Calculated properties

## tetragonal SrHfO3 (space group I4/mcm)
PBE results
lattice constant a: 5.779 Å
lattice constant c: 8.325 Å
density: 7.504 g/cm³
mean distance to the nearest neighbour: 2.194 Å
shortest distance from Hf to another atom: 2.081 Å
measured: SrHfO3 (perovskite): density 7.74 g/cm³ (from unit-cell volume)

## orthorhombic Ir₃Co₅ (space group Fmm2), (100)-plane biaxial strain: -2.4%
PBEsol results
lattice constant a: 5.298 Å
lattice constant b: 8.099 Å
lattice constant c: 8.641 Å
density: 15.61 g/cm³
mean distance to the nearest neighbour: 2.476 Å
shortest distance from Ir to its first shell of neighbours: 2.462 Å

## cubic Ga₃O₄ (space group Fd-3m)
PBE results
lattice constant a: 8.612 Å
density: 5.681 g/cm³
mean distance to the nearest neighbour: 2.051 Å
shortest distance from Ga to its first shell of neighbours: 2.050 Å
longest distance from Ga to its first shell of neighbours: 2.051 Å

## monoclinic MgSn₃Zn₂O₆ (space group Pm), (001)-plane biaxial strain: -1%
PBE+D3(BJ) results
lattice constant a: 4.922 Å
lattice constant b: 3.301 Å
lattice constant c: 11.42 Å
density: 5.439 g/cm³
mean distance to the nearest neighbour: 2.029 Å
shortest distance from O to its first shell of neighbours: 1.931 Å

## tetragonal GeSnSTe (space group P4/mmm), at a pressure of 1 GPa
r²SCAN results
lattice constant a: 4.120 Å
lattice constant c: 6.000 Å
density: 5.722 g/cm³
mean distance to the nearest neighbour: 2.913 Å
shortest distance from Te to its first shell of neighbours: 2.913 Å
longest distance from Te to its first shell of neighbours: 3.000 Å

## 1T-hafnium diselenide (space group P-3m1)
PBE+D3(BJ) results
lattice constant a: 3.717 Å
lattice constant c: 6.087 Å
density: 7.669 g/cm³
mean distance to the nearest neighbour: 2.669 Å
measured: a = 3.748 Å (CdI2 type), density 7.46 g/cm³

## hexagonal ScHf₅ (space group P-62m), at a pressure of 3 GPa
PBE results
lattice constant a: 5.513 Å
lattice constant c: 5.001 Å
density: 11.83 g/cm³
mean distance to the nearest neighbour: 3.099 Å
shortest distance from Hf to its first shell of neighbours: 3.094 Å
longest distance from Hf to its first shell of neighbours: 3.234 Å

## orthorhombic Ta₃CN₂ (space group Amm2), (010)-plane biaxial strain: +1.5%
PBEsol results
lattice constant a: 2.955 Å
lattice constant b: 9.062 Å
lattice constant c: 5.249 Å
density: 13.77 g/cm³
mean distance to the nearest neighbour: 2.094 Å
shortest distance from N to its first shell of neighbours: 2.035 Å

## GeSnSe₄, ultrathin sheet
PBE results
lattice constant a: 3.757 Å
lattice constant b: 6.508 Å
mean distance to the nearest neighbour: 2.628 Å
height between the outermost atoms: 3.142 Å
shortest distance from Sn to its first shell of neighbours: 2.719 Å
longest distance from Sn to its first shell of neighbours: 2.727 Å

## tetragonal GeBiSbSe₄ (space group I-4m2), at a pressure of 4 GPa
PBEsol results
lattice constant a: 5.600 Å
lattice constant c: 11.01 Å
density: 6.921 g/cm³
mean distance to the nearest neighbour: 2.737 Å
shortest distance from Sb to its first shell of neighbours: 2.802 Å
longest distance from Sb to its first shell of neighbours: 2.838 Å

## trigonal Au₃InSn₄ (space group P-3m1)
PBEsol results
lattice constant a: 4.376 Å
lattice constant c: 23.26 Å
density: 10.16 g/cm³
mean distance to the nearest neighbour: 2.834 Å

## monoclinic Co₃BAsO₇ (space group Cm)
PBE+U results
lattice constant a: 9.929 Å
lattice constant b: 13.20 Å
lattice constant c: 4.986 Å
β of the conventional cell: 119.5 °